* In1 P1 (F-43m, #216), under [110] uniaxial tensile stress: r2SCAN d(In–P) of the most stretched bond at tensile strain ε = 12.5% 2.667 angstrom, d(In–P) of the most stretched bond at tensile strain ε = 15% 2.694 angstrom, d(In–P) of the most stretched bond at tensile strain ε = 17.5% 2.721 angstrom, d(In–P) of the most stretched bond at tensile strain ε = 20% 2.748 angstrom, d(In–P) of the most stretched bond at tensile strain ε = 22.5% 2.775 angstrom, d(In–P) of the most stretched bond at tensile strain ε = 24.1% 2.789 angstrom